The (001) facet of La$_{2}$NiS (Cmcm) (6.2-Å-thick slab) was studied in SevenNet-0 (machine-learned potential), where its surface formation energy equals 0.8 J/m².

The (11$\bar{2}$0) facet of Ba$_{2}$Pd$_{6}$GaAs (R$\bar{3}$m) (9.9-Å-thick slab) was studied in DFT (r2SCAN), where its density of states within about 0.2 eV of the Fermi energy equals 0.533 states/eV per atom.

Sc substituting for Hf in HfZrSSe3 (P-3m1) (1 in 8) was studied in r2SCAN+D3(BJ), where its cell length a equals 3.739 Å, its length of lattice vector c equals 24.26 Å, its doped-site bond distance d$_{avg}$, averaged over the 6 nearest neighbours equals 2.638 Å and its relative change in volume per atom equals -0.817 %.

A neutral Ge monovacancy (site 3 of 6) in SnGe$_{6}$ (R$\bar{3}$m) (42-atom supercell) was studied in DFT (r2SCAN), where its density of states within about 0.4 eV of the Fermi energy equals 0.156 states/eV per atom.

ordered Cd$_{0.5}$Zn$_{0.25}$Hg$_{0.25}$Se$_{0.5}$Te$_{0.5}$ (Cm) was studied in Stillinger-Weber (force field), where its transverse sound velocity v$_{t}$ of the polycrystalline aggregate equals 1.799 km/s and its θ$_{D}$ from the mean sound velocity equals 194.3 K.

A neutral Pd antisite on the Te site (site 3 of 3) in Pt$_{3}$PdTe$_{8}$ (C2/m) (36-atom supercell) was studied in DFT-PBEsol (remark: doubtful: the cell, or its vacuum, may be too small for this result), where its density of states within about 0.4 eV of the Fermi energy equals 0.386 states/eV per atom.

Within LAK, a Re atom occupying a Hg lattice site in cinnabar (HgS) (1 out of 12) is found to have a M$_{tot}$ per cell of 1 μ_B and a largest atomic spin magnetic moment of 1.109 μ_B.

The (001) facet of GdScGe (I4/mmm) (15.5-Å-thick slab) was studied in DFT (r2SCAN), where its net magnetization equals 2.7 Bohr magnetons per atom.